DFT results

SevenNet-l3i5 (machine-learned potential) run on NiAl5 (space group P4/mmm) finished: isotropic shear modulus μ (Hill approximation) = 28.14 GPa, VRH Young's modulus = 77.52 GPa, c11 = 162.9 GPa, c12 = 97.45 GPa, c13 = 81.13 GPa, c33 = 121.2 GPa
PET-OMAD-S (machine-learned potential) run on Ge1 Si1 V1 (space group I4mm) finished: isotropic shear modulus μ (Hill approximation) = 114.8 GPa, VRH Young's modulus = 277.3 GPa, c11 = 239.8 GPa, c12 = 143.4 GPa, c13 = 81.41 GPa, c33 = 332.3 GPa
DFT (PBEsol) run on ordered Mg0.5Zn0.5O (space group P4/mmm) finished: isotropic shear modulus μ (Hill approximation) = 96.42 GPa, VRH Young's modulus = 244.2 GPa, highest zone-center phonon frequency of the computed cell = 498.6 cm^-1, energy relative to the composition-weighted average of MgO and ZnO in their Fm-3m forms = -8.211 meV atom⁻¹, ν_VRH = 0.267, polycrystalline longitudinal sound velocity = 7.572 km s⁻¹
PET-OMAD-S (machine-learned potential) run on Nb6SnSb (space group Pm-3) finished: isotropic shear modulus μ (Hill approximation) = 68.09 GPa, VRH Young's modulus = 178.8 GPa, highest zone-center phonon frequency of the computed cell = 217.0 cm^-1, ν_VRH = 0.313, polycrystalline longitudinal sound velocity = 5.227 km s⁻¹, transverse wave speed c_T in a polycrystalline solid = 2.726 km s⁻¹
DFT (PBEsol) run on half-Heusler TiPtGe (space group F-43m), at 6 GPa finished: isotropic shear modulus μ (Hill approximation) = 67.40 GPa, VRH Young's modulus = 181.4 GPa, c11 = 254.3 GPa, c12 = 166.3 GPa, c44 = 89.68 GPa
PET-OMAD-S (machine-learned potential) run on scheelite-type BaMoO4 (space group I41/a) finished: isotropic shear modulus μ (Hill approximation) = 23.93 GPa, VRH Young's modulus = 63.34 GPa, c11 = 91.90 GPa, c12 = 53.73 GPa, c13 = 42.76 GPa, c33 = 79.51 GPa
rev-vdW-DF2 run on graphite (C) (space group P63/mmc), +1.5% biaxial strain in the (0001) plane finished: isotropic shear modulus μ (Hill approximation) = 118.3 GPa, VRH Young's modulus = 276.1 GPa, c11 = 952.9 GPa, c12 = 135.1 GPa, c13 = -12.32 GPa, c33 = 40.02 GPa [measured: unstrained C (graphite, P63/mmc): shear modulus = 9.7 GPa (polycrystal, 298 K, isotropic graphite, extrapolated to zero porosity), Young's modulus = 1000 GPa (single crystal, whisker, tensile modulus along whisker axis), C11 = 1060 GPa (velocity of sound), C12 = 180 GPa (300 K), C13 = 15 GPa (single crystal, 293 K), C33 = 36.5 GPa (298 K, highly ordered pyrolytic graphite, in air)]
DFT (PBEsol) run on zinc-blende AlP (space group F-43m), +2% uniaxial strain along [111] finished: isotropic shear modulus μ (Hill approximation) = 46.01 GPa, VRH Young's modulus = 116.4 GPa, strain energy per atom = 3.703 meV atom⁻¹, σ (uniaxial, tension positive) = 2.920 GPa, ν_VRH = 0.265
PET-OMAD-S (machine-learned potential) run on fcc lithium finished: isotropic shear modulus μ (Hill approximation) = 6.42 GPa, VRH Young's modulus = 16.61 GPa, ΔE vs. BCC = -5.69 meV atom⁻¹, ν_VRH = 0.294 [measured: Li (bcc, Im-3m): Poisson's ratio = 0.36; Li (phase not stated): shear modulus = 4.24 GPa (83 K), Young's modulus = 11.5 GPa (83 K, low reliability)]
PET-OMAD-S (machine-learned potential) run on CO2 (space group I-42d) finished: isotropic shear modulus μ (Hill approximation) = 127.2 GPa, VRH Young's modulus = 295.7 GPa, c11 = 314.5 GPa, c12 = -28.07 GPa, c13 = 120.2 GPa, c33 = 304.8 GPa [measured: CO2 (solid, Pa-3): Young's modulus = 13.12 GPa (80 K)]
DFT (PBEsol) run on antifluorite Li2Se (space group Fm-3m) finished: isotropic shear modulus μ (Hill approximation) = 26.98 GPa, VRH Young's modulus = 64.54 GPa, c11 = 68.46 GPa, c12 = 18.86 GPa, c44 = 28.54 GPa
PET-OMAD-S (machine-learned potential) run on CsCl-type LuAu finished: isotropic shear modulus μ (Hill approximation) = 34.34 GPa, VRH Young's modulus = 92.06 GPa, c11 = 138.5 GPa, c12 = 75.14 GPa, c44 = 36.23 GPa, ν_VRH = 0.341